Simulation summary

## 6-atom Mn cluster on bare CoSi2(111), ending in a Si-Co-Si trilayer, most stable isomer lying flat on the surface
r2SCAN+rVV10 results
remark: the flat form isn't level
min. d(Mn–Mn), intracluster: 2.64 Å
d_min to surface Si: 2.40 Å
net Bader charge of the cluster: 2.76 e
net spin magnetization of the cluster by Hirshfeld partitioning: 6.9 μB
adhesion energy relative to the free cluster frozen in its supported geometry (positive = bound): 18.08 eV

## uncharged 180° domain wall in an SnS-type monolayer of PbSnSe2 (Sn and Se above, Pb and Se below), started on a row with a lower metal, two walls per 6 cells
r2SCAN+rVV10 results
remark: not checked against measurements; the wall may be at a saddle, and functionals differ widely
σ_DW (negative if stripe domains are more stable): 13.80 meV/Å
peak polar displacement between the walls normalised to that of the uniformly polarised layer: 0.71

## protonolysis reaction Nb(CH3)3Cl2(g) + HCOOH(g) → Nb(HCOO)(CH3)3Cl(g) + HCl(g)
r2SCAN-D4//ωB97X-D3(BJ) results
remark: the same calculation in ωB97M-V missed its lab check on activation energies; the saddle lies below the separated products
ΔH‡ (298 K, singlet path, vs. separated reactants): -6.1 kJ/mol

## bilayer of ZrSSe (Se-Zr-S from the bottom) on ZrSSe (S-Zr-Se from the bottom) in AbC CaB stacking, stacking listed bottom to top, anions in uppercase
r2SCAN+rVV10 results
remark: not checked against measurements
total energy relative to the AbC AbC-stacked bilayer: 83.54 meV per unit cell
distance from the top atomic plane of the lower layer to the bottom atomic plane of the upper layer: 3.714 Å

## otherwise hydrogen-covered silicon (001)-(2×1) surface, reaction SiHCl3(g) → SiHCl2* + Cl* (dissociative adsorption; SiHCl2 goes to the P atom and Cl to the Si atom) at the two atoms of one dimer (bare Si and bare P), 2.36 nm² surface cell
transition-state theory on HSE06-D3(BJ)//r2SCAN+rVV10 with a ωB97M-V cluster correction results
remark: r2SCAN+rVV10 missed its lab check on barriers
log10 of the surface reaction rate constant in s⁻¹, starting from the adsorbed state, at 800 °C: 8.3
log10 of the surface reaction rate constant in s⁻¹, starting from the adsorbed state, at 1000 °C: 8.8

## amorphous oxide with a metal composition of In:Ga:Zn = 2:3:1, O atom (bonded to 2 In, 1 Ga and 1 Zn; to 1 In, 1 Ga and 1 Zn without the defect; 3.53 Å from the defect) at interstitial H (charge -1; as a hydroxyl; nearest metals Zn at 2.4 Å, Ga at 2.6 Å, In at 2.7 Å, In at 2.8 Å and Ga at 3.0 Å)
HSE06 on r2SCAN geometries results
remark: such values missed their lab check; a learned potential made the glass; it may ionize in a larger cell; metals trap two of the electrons, and in HSE06 such forms are almost never as stable as charge +1; the sign means little, as η is near 1
¹⁷O quadrupolar coupling constant C_Q: 2.07 MHz

## perovskite SrTiO3:Pb (1 Pb_Sr per 8 f.u.), stress-free, space group R3, pseudocubic axes a ≤ b ≤ c
r2SCAN+rVV10 results
remark: not checked against measurements
a-axis length: 3.904 Å
cell length b: 3.904 Å
c: 3.904 Å
volume per f.u.: 59.49 Å^3
average inter-octahedral bond angle at the shared anions: 172.3 deg

## gaseous BH(OEt), name: ethoxohydridoboron
binary-encounter-Bethe (BEB) theory on G0W0 levels//ωB97X-D3(BJ) results
remark: not checked against measurements
electron energy E_max at peak ionization cross section: 76 eV

## CSi [P6_3mc], interstitial He at the (4,2) single Shockley stacking fault on the (0001) plane, polytype 6H, Zhdanov numbers along the outward normal of the Si face, net charge 0
HSE06 on r2SCAN geometries results
remark: not checked against measurements
segregation energy E_fault − E_bulk for the lowest site near the fault's middle: 0.000 eV

## HfF4(-111), reaction Hf(CH3)3* + F* + CH4(g) → Hf(CH3)4* + HF(g) at a top Hf atom (originally bonded to 6 F), 1.78 nm² surface cell
RPBE//r2SCAN+rVV10 results
remark: not checked against measurements
ΔE_uptake of the ligand: 3.14 eV

## OH-terminated α-cristobalite SiO2(101) with 4.9 single Si-OH groups per nm², band of the antisymmetric Ir-C stretch of CH bonded to two C and Ir (mixed with the skeletal bend at CH bonded to two C and Ir; one mode per cell) at the reacting site after the step O-H* + Ir(MeCp)(chd) → O-Ir(chd)* + MeCpH (chd = 1,3-cyclohexadiene), cell area 1.6 nm²
r2SCAN+rVV10 results
remark: the product may have lower forms
average length of the bonds undergoing the stretching vibration: 2.079 Å
longitudinal Cartesian force constant between the bonded atoms: 9.5 eV/Å²
fraction of the band's vibrational character from the assigned motion: 66 %

## amorphous oxide of In and Ga in the atomic ratio 3:1, Ga atom (bonded to 4 O at 1.83 to 1.87 Å), quenched structure 5, no defects
LAK on r2SCAN geometries results
remark: such values missed their lab check; a learned potential made the glass
C_Q (e²qQ/h) of ⁷¹Ga: 11.9 MHz

## monoclinic O2Zr, tantalum dopant on a zirconium site neighboring a chlorine dopant on an oxygen site, charge 0, spin 1, on the O site with 3 Zr at a mean 2.09 Å, about C1 symmetry, nucleus: Zr with 7 O at 2.05 to 2.28 Å, 3.19 Å from the atom with the most spin
PBEsol on HSE06 geometries results
remark: hardly checked against measurements for such a metal; the isotropic part is numerically unsure by about 3 MHz; the isotropic part lacks core polarization
isotropic component of the ⁹¹Zr hyperfine tensor: 3.04 MHz

## reaction Cu(dmap)2* → Cu(dmap)* + dmap* on Al-terminated θ-CuAl2(001) precovered with 2.7 CH3CH(CH2)CH3 per nm², 1.83 nm² cell, dmap: 1-dimethylamino-2-propoxide
harmonic transition-state theory on RPBE//rev-vdW-DF2 results
remark: the surface itself rearranges; the layer rearranges into a higher form than its reference, and a lower one may exist; the search may have missed a lower arrangement of the layer; may be too fast, as any rise to the separated fragments isn't counted
log10(k_1/s⁻¹), forward step, T = 200 °C: 12.3
log10(k_1/s⁻¹), forward step, T = 300 °C: 12.3
log10(k_1/s⁻¹), forward step, T = 400 °C: 12.3

## clean W(110) surface, surface W atom (bonded to 10 W, and to W of the adsorbate; level with the adsorbate-free surface's top heavy atom; one of 2 alike) beside reacted WOCl4 (split into ClOW (on W) and 3 × Cl (on W)), coverage 0.88 × 10¹⁴ cm⁻²
r2SCAN ΔSCF on r2SCAN+rVV10 geometries results
remark: its lab check passed, but had no case like this; other products may be lower
W 4f7/2 BE (vs. E_F, one-point calibration to experiment): 31.00 eV
W 4f7/2 core-level shift with respect to the substrate line: -0.39 eV
W 4f7/2 initial-state shift vs. the substrate line: -0.36 eV
ΔBE_final(W 4f7/2) vs. substrate peak: -0.03 eV

## otherwise clean GaSb(110) surface, reaction C2H5* + H* → C2H6(g) (recombinative desorption) at two top atoms that face each other across a trough (Ga-C2H5 and Sb-H), 1.58 nm² surface cell
r2SCAN+rVV10 results
remark: not checked against measurements
energy change of reaction, final state = separated products: -0.71 eV
energy of reaction to the adsorbed products (desorption not included): -0.96 eV
E_des of the gaseous product: 0.25 eV

## V_O with 2 added F near the a-ZrO2/a-Al2O3 interface, at a depth of 0.1 Å in amorphous Al2O3 from interface 1
DFT-HSE06 results
remark: one site in one model
spin-only total magnetic moment of the supercell, charge state +1: 1 μB
maximum Hirshfeld spin moment on a single atom (O), charge state +1: 0.72 μB

## amorphous Al2O3 with 7.2 F per nm², surface Al atom (bonded to 4 O and F, and to O of the adsorbate; 1.8 Å below the adsorbate-free surface's top heavy atom) beside intact adsorbed H2O2, coverage 0.90 per nm²
HSE06 ΔSCF on r2SCAN+rVV10 geometries results
remark: its lab check passed, but had no case like this; one small patch, and a learned potential made the glass; the surface is metastable, as it has a lower form; its calibration, in a metal, may not carry over; a bond of the surface opens
E_B(Al 2p3/2) (adsorbate-free surface E_vac = 0, calibrated to one experimental line): 81.88 eV

## hydroxylated monoclinic HfO2(-111) slab carrying 2.3 bridging and 2.3 terminal OH groups per square nanometer, band of the Al-O stretch of OH bonded to Al and Hf (mixed with the bend of OH bonded to Al and Hf; one mode per cell) at the reacting site after the step O-H* + AlMe3 → O-AlMe2* + CH4, cell area 1.3 nm²
DFT-PBEsol results
remark: the product may have lower forms
average length of the bonds undergoing the stretching vibration: 1.852 Å

## amorphous oxide of Ga and Zn in the atomic ratio 1:5, Zn atom (bonded to 3 O and 1 H; to 4 O without the defect; 1.67 Å from the defect) at interstitial H (charge -1; as H on metal; nearest metals Zn at 1.6 Å, Zn at 1.7 Å, Zn at 2.8 Å, Zn at 3.1 Å and Zn at 3.2 Å)
DFT-r2SCAN results
remark: not checked against measurements; a learned potential made the glass; usually not the lowest form at this charge; includes a lasting rearrangement of the glass; without the cell's charged background, about 0.2 eV higher per unit of positive charge; with the core hole its sign may differ
initial-state zinc 1s core-electron binding energy minus its mean value in the film without defects: 0.46 eV
change in the atom's initial-state Zn 1s binding energy on introducing the defect: 0.31 eV

## dissociation step O2(a) → 2 O(a) over Ru(0001) with an adlayer of 5.9 CO per nm², surface cell area 1.02 nm²
rev-vdW-DF2 results
remark: not checked against measurements; an adsorbed state may be short-lived
energy change of the surface reaction, each species adsorbed on its own: -3.57 eV

## periodic bulk crystal of AlF3 [R-3c], etch reaction AlF3(s) + 2 iPrOH(g) → AlF(OiPr)2(g) + 2 HF(g)
rev-vdW-DF2//r2SCAN+rVV10 results
remark: only r2SCAN+rVV10 has a lab check's verdict
overall reaction energy per atom removed: 3.75 eV

## bare cubic TaN(100), distorted, surface Ta atom (bonded to 5 N, and to N of the adsorbate; 0.5 Å below the adsorbate-free surface's top heavy atom; one of 3 alike) beside intact adsorbed Zr(NEtMe)4, coverage 0.65 per nm²
r2SCAN on r2SCAN+rVV10 geometries results
remark: the thin slab distorts; the surface is metastable, as it has a lower form
net Bader charge of the tantalum atom in the ground state: 1.88 e
net Bader charge of the core-ionized tantalum atom, core-hole charge included: 1.36 e
range (max − min) of Ta 4f7/2 shifts over like atoms in the initial-state approximation: 0.29 eV

## CH3 on Al-terminated Ni2Al3(10-11)
rev-vdW-DF2 results
ΔZPE_ads: 0.13 eV
net atoms-in-molecules (AIM) charge of the adsorbate: -0.74 e
adsorption-induced work function change at a coverage of one adsorbate per 1.21 nm²: 0.11 eV
upper end of the adsorbate's harmonic vibrational spectrum: 2997 1/cm